Formula, Space group, Case, Theory, Remark, Result, lab value
Ag3AuIn4N4I4, C2, -, PBE+D3(BJ), -, volume 24.6 Å³ per atom, -
HfZrCN, "R3m, #160", "O_N defect, site fraction 1/7", DFT (PBEsol), -, density of states within about 0.4 eV of the Fermi level 0.245 states/eV per atom, -
AuCu, "P-6m2, #187", -, DFT (PBE), -, formation energy 0.03 eV per atom, AuCu (phase not stated): formation enthalpy = -4.46 kcal/mol (298.15 K)
rock-salt CaTe, -, "(110) facet, slab thickness = 11.1 Å", LAK, -, ionization energy 4.40 eV, -
Pb2MgMoO6, "I4/m, #87", -, DFT (PBEsol), -, static dielectric constant 182.3, -
ordered Si0.5Ge0.5, "I-4m2, #119", "(100) facet, 5.9-Å-thick slab passivated with hydrogen", r2SCAN meta-GGA, -, calculated band gap 1.64 eV, "Si0.5Ge0.5 (alloy, amorphous): optical gap = 1.43 eV (film, hydrogenated a-Si,Ge:H, about 50 at.% Ge, magnetron sputtered, Tauc plot)"
ordered Si0.5Ge0.5O2, "C2221, #20", -, DFT (PBE), doubtful: it includes the strain energy of another functional's geometry, energy of mixing from SiO2 and GeO2 in the P43212 structure 15.54 meV/atom, -
HfTiSSe3, P3m1, "neutral Ti interstitial, 24-atom cell", PBE+D3(BJ), doubtful, density of states within about 0.4 eV of the Fermi level 0.451 states/eV per atom, -
BaSrMgTeO6, "F-43m, #216", "V_Te (q = 0) defect, supercell size: 40 atoms", SCAN, -, net spin moment of the cell 6 μB; largest spin moment on one atom 0.717 μB, -
ordered Si0.375Ge0.625, "P-43m, #215", "Si_i (q = 0) defect, supercell size: 32 atoms", MS2, -, calculated widest gap near the Fermi level 0.582 eV; calculated gap between filled and empty levels 0.000 eV, -
ordered Hf0.5Zr0.5O2, "P21, #4", "(001) facet, slab thickness = 10.4 Å", SevenNet-l3i5 (machine-learned potential), -, surface energy 1.90 J/m², -
NbP, "P-6m2, #187", "(11-20) facet, slab thickness = 11.6 Å", DFT (PBE), -, mean distance to the nearest neighbour 2.510 Å; distance between the film's outermost nuclei 9.983 Å; shortest distance between two atoms 2.453 Å, -